First-principles data

Compound, Space group, System, Theory, E_surf [J/m²]
Ba2AuBi, Fm-3m, (110) surface, r²SCAN, 0.5
rhombohedral Nb3N2, "R-3c, rhombohedral", (10-14) facet, r²SCAN, 2.6
rhombohedral AlSc3O6, "R-3, rhombohedral", (11-20) facet, PBEsol, 1.6
tetragonal BaLi2SiTe4, "I-42m, tetragonal", (310) facet, r²SCAN, 0.4